First-principles data

EtCp adsorbed on Ru(0001) / rev-vdW-DF2 / d(H_ads–Ru_surf), shortest 1.93 Å / d(C_ads–Ru_surf), shortest 2.16 Å / longest C-C bond length in the adsorbate 1.52 Å / C–H bond length in the adsorbate 1.16 Å